Calculated properties

When the reaction Si-O + H2 → Si-H + H-O of one molecule with one Si-O bond in carbon-doped oxide (SiCOH) with one CH3 for every three Si (amorphous Si30C10O55H30 model) (for one representative 1.61 Å Si–O bond, attacked Si coordinated by 4 O, leaving O by 2 Si, Si–O–Si angle 142°) is calculated with PBE0-D3(BJ) on r²SCAN+rVV10 geometries (remark: not checked against measurements; the glass is a bond-switching model), the insertion energy of the intact molecule from the gas phase to a site beside the bond in the empty glass is -0.12 eV.
We ran PBE0-D3(BJ) on r²SCAN+rVV10 geometries on the reaction Si-C + CH3OH → Si-OCH3 + H-C of one molecule with one Si-C bond in a-SiCN:H with 39 at.% H (modeled as Si36N22C28H54) (for one representative 1.89 Å Si–C bond, attacked Si coordinated by 3 N and 1 C, leaving C by 2 H and 2 Si, at 107°, 110° and 115° to the breaking bond) (remark: not checked against measurements; the glass is a bond-switching model) and found that its insertion energy of the intact molecule from the gas phase to a site beside the bond in the empty glass is -0.58 eV.
We ran PBE0-D3(BJ) on r²SCAN+rVV10 geometries on the reaction Si-O + HF → Si-F + H-O of one molecule with one Si-O bond in fluorine-doped silicate glass (SiOF) with 7 at% F (Si36F8O68 supercell) (for one representative 1.63 Å Si–O bond, attacked Si coordinated by 4 O, leaving O by 2 Si, Si–O–Si angle 130°) (remark: not checked against measurements; the glass is a bond-switching model) and found that its insertion energy of the intact molecule from the gas phase to a site beside the bond in the empty glass is 0.18 eV.
We ran rev-vdW-DF2 on r²SCAN+rVV10 geometries on the reaction Sr-O + H2O → Sr-OH + H-O of one molecule with one Sr-O bond in SrTiO3 with an amorphous structure (one representative site: d(Sr–O) = 2.59 Å, attacked Sr neighbors 7 O, leaving O neighbors 1 Ti + 3 Sr, ∠Sr–O–X = 89°, 97°, 110° from this bond) (remark: not checked against measurements; a learned potential made the glass; other bonds change too; the search is unsure in glasses with a metal) and found that its insertion energy of the intact molecule from the gas phase to a site beside the bond in the empty glass is 0.10 eV.
We ran r²SCAN on r²SCAN+rVV10 geometries on the reaction Si-H + HF → Si-F + H2 of one molecule with one Si-H bond in a-Si:H with 10 at.% H (H12Si108 model) (at one 1.5 Å bond picked for a low product, with the attacked Si bonded to 1 H and 3 Si, and the leaving H to 1 Si) (remark: not checked against measurements; a learned potential made the glass; some cells of the glass have a lower form) and found that its insertion energy of the intact molecule from the gas phase to a site beside the bond in the empty glass is -0.22 eV.
We ran r²SCAN on r²SCAN+rVV10 geometries on the reaction Si-O + H2O → Si-OH + H-O of one molecule with one Si-O bond in La2Si2O7 with an amorphous structure (single site chosen for a low-energy product: bond length 1.62 Å, Si under attack bound to 4 O, departing O bound to 1 Si and 2 La with angles of 100° and 145° to that bond) (remark: not checked against measurements; a learned potential made the glass; other bonds change too; the search is unsure in glasses with a metal) and found that its insertion energy of the intact molecule from the gas phase to a site beside the bond in the empty glass is -0.34 eV.
We ran r²SCAN+rVV10 on the reaction Si-C + H2O → Si-OH + H-C of one molecule with one Si-C bond in hydrogen-free silicon oxycarbide glass with 9 atomic percent carbon (simulated as Si42C10O64) (single typical site, bond length 1.89 Å, target Si coordination: 3 O and 1 C, leaving C coordination: 4 Si, angles to the bond at C: 107°, 114°, 117°) (remark: not checked against measurements; the glass is a bond-switching model) and found that its insertion energy of the intact molecule from the gas phase to a site beside the bond in the empty glass is -0.20 eV.
When the reaction Ti-O + H2O → Ti-OH + H-O of one molecule with one Ti-O bond in TiSi2O6 with an amorphous structure (one representative site: d(Ti–O) = 1.8 Å, ∠Ti–O–Si = 123°, attacked Ti neighbors 5 O, leaving O neighbors 1 Si + 1 Ti) is calculated with r²SCAN on r²SCAN+rVV10 geometries (remark: not checked against measurements; a learned potential made the glass; other bonds change too; the search is unsure in glasses with a metal), the insertion energy of the intact molecule from the gas phase to a site beside the bond in the empty glass is -0.53 eV.
When the reaction Si-C + NH3 → Si-NH2 + H-C of one molecule with one Si-C bond in organosilicate glass (SiCOH) with CH2 as a quarter of its bridges (modelled as Si32C16O48H32) (at one 1.86 Å bond picked for a low transition state, with the attacked Si bonded to 2 O and 2 C, and the leaving C to 2 H and 2 Si at angles of 105°, 106° and 126° to the bond) is calculated with r²SCAN+rVV10 (remark: not checked against measurements; the glass is a bond-switching model), the insertion energy of the intact molecule from the gas phase to a site beside the bond in the empty glass is -0.37 eV.
We ran r²SCAN+rVV10 on the reaction Zn-O + H2O → Zn-OH + H-O of one molecule with one Zn-O bond in InGaZnO4 with an amorphous structure (for one 1.97 Å Zn–O bond chosen for a low-energy transition state, attacked Zn bonded to 4 O, leaving O bonded to 2 Zn and 2 In at 84°, 113° and 166° to that bond) (remark: not checked against measurements; a learned potential made the glass; other bonds change too; the search is unsure in glasses with a metal) and found that its insertion energy of the intact molecule from the gas phase to a site beside the bond in the empty glass is -0.43 eV.
When the reaction Si-O + HCl → Si-Cl + H-O of one molecule with one Si-O bond in organosilicate glass (SiCOH) with two methyl groups to three Si (modelled as Si27C18O45H54) (at one 1.65 Å bond picked for a low transition state, with the attacked Si bonded to 3 O and 1 C, and the leaving O to 2 Si at an angle of 127° to the bond) is calculated with rev-vdW-DF2 on r²SCAN+rVV10 geometries (remark: not checked against measurements; the glass is a bond-switching model), the insertion energy of the intact molecule from the gas phase to a site beside the bond in the empty glass is -0.15 eV.
We ran rev-vdW-DF2 on r²SCAN+rVV10 geometries on the reaction Si-O + HF → Si-F + H-O of one molecule with one Si-O bond in low-density amorphous SiO2 (for one representative 1.62 Å Si–O bond, attacked Si coordinated by 4 O, leaving O by 2 Si, Si–O–Si angle 125°) (remark: not checked against measurements; the glass is a bond-switching model) and found that its insertion energy of the intact molecule from the gas phase to a site beside the bond in the empty glass is -0.05 eV.
When the reaction Si-OH + HF → Si-F + H2O of one molecule with one Si-OH bond in non-crystalline SiO2 with 1 mol of OH per 6 mol of Si (simulation cell Si36O75H6) (one representative site: d(Si–O) = 1.61 Å, ∠Si–O–H = 124°, attacked Si neighbors 4 O, leaving O neighbors 1 H + 1 Si) is calculated with r²SCAN on r²SCAN+rVV10 geometries (remark: not checked against measurements; the glass is a bond-switching model), the insertion energy of the intact molecule from the gas phase to a site beside the bond in the empty glass is -0.53 eV.
We ran rev-vdW-DF2 on r²SCAN+rVV10 geometries on the reaction Si-CH3 + H2O → Si-OH + CH4 of one molecule with one Si-CH3 bond in OSG (SiCOH) with one methyl group per Si atom (modeled as Si22C22O33H66) (for one 1.85 Å Si–C bond selected for low transition-state energy, attacked Si coordinated by 2 O and 2 C, leaving C by 3 H and 1 Si, at 111°, 111° and 113° to the breaking bond) (remark: not checked against measurements; the glass is a bond-switching model) and found that its insertion energy of the intact molecule from the gas phase to a site beside the bond in the empty glass is -0.40 eV.
When the reaction B-O + H2O → B-OH + H-O of one molecule with one B-O bond in borosilicate glass with an atomic ratio B:Si = 4:15 (modeled as Si30B8O72) (for cleavage of an individual 1.36 Å B–O bond chosen for a low-lying transition state, target B bearing 3 O, departing O shared by 1 B and 1 Si, bridging angle 141°) is calculated with r²SCAN on r²SCAN+rVV10 geometries (remark: not checked against measurements; the glass is a bond-switching model), the insertion energy of the intact molecule from the gas phase to a site beside the bond in the empty glass is -0.39 eV.
When the reaction Al-O + H2S → Al-SH + H-O of one molecule with one Al-O bond in Al2O3 with an amorphous structure (one bond selected for low TS and product energies, r = 1.88 Å, CN(attacked Al) = 5 O, CN(leaving O) = 3 Al, angles to the bond at the leaving atom 94° and 131°) is calculated with r²SCAN on r²SCAN+rVV10 geometries (remark: not checked against measurements; a learned potential made the glass; other bonds change too; the search is unsure in glasses with a metal), the insertion energy of the intact molecule from the gas phase to a site beside the bond in the empty glass is 0.90 eV.